Computed values

| Formula | Symmetry | Functional | Result |
|---|---|---|---|
| PbZnCu2S4 | I-42m | GGA-PBEsol | C33 91.69 GPa; C44 34.06 GPa; polycrystalline Poisson's ratio ν (Hill average) 0.348; longitudinal acoustic velocity (polycrystalline average) 4.411 km s⁻¹; transverse elastic wave velocity in the polycrystal 2.127 km s⁻¹; Debye temperature from elastic constants 261.5 K |
| ScClIBr | C2 | DD-RSH-CAM | calculated energy gap 5.01 eV |